Calculated properties

PBE+D3(BJ) predicts that ordered InP$_{0.5}$As$_{0.5}$ (space group Pm) (Pm configuration, 56% heteroatomic pairs) (remark: doubtful: it includes the strain energy of another functional's geometry) has an energy relative to the Pm order with 44% unlike pairs of -1.886 meV/atom.

rVV10 predicts that ordered GeS$_{0.25}$Se$_{0.5}$Te$_{0.25}$ (space group Pm) (Pm configuration, 67% heteroatomic pairs) has an energy relative to the Pm order with 44% unlike pairs of -1.120 meV/atom.

DFT-PBE gives GaAlP2 (space group Pmm2) (remark: doubtful: it includes the strain energy of another functional's geometry) an energy relative to the Pm order with 44% unlike pairs of 0.609 meV/atom.